PBEsol predicts that Hg3Pb2S2Te3 in Cm, no. 8 has a hole eff. mass (directional harmonic avg.) of 0.455 m0.
GLLB-SC predicts that wurtzite-kesterite Ag2ZnSiS4 has a hole eff. mass (directional harmonic avg.) of 0.944 m0.
rev-vdW-DF2 gives arsenic monoxide in C2/c, no. 15 (3 GPa) a hole eff. mass (directional harmonic avg.) of 0.558 m0.
PBEsol gives tin carbide in R3m, no. 160 a hole eff. mass (directional harmonic avg.) of 0.220 m0.
BEEF-vdW predicts that Cs2ZnSi in Cmcm has a hole eff. mass (directional harmonic avg.) of 0.689 m0.
vdW-DF-cx predicts that C2H12Ga2N2 in P2_1/c, no. 14 (remark: doubtful) has a hole eff. mass (directional harmonic avg.) of 2.417 m0.
HLE16 gives Rb2MgCdF6 in Fm-3m, no. 225 (-2% equibiaxial strain in (001)) (remark: doubtful) a hole eff. mass (directional harmonic avg.) of 4.564 m0.
PBEsol gives SnHgZn2S4 in I-42m, no. 121 (-2% equibiaxial strain in (001)) a hole eff. mass (directional harmonic avg.) of 1.440 m0, an E_strain of 3.175 meV atom⁻¹ and an average in-plane normal stress (+ tensile, − compressive) of -1.043 GPa.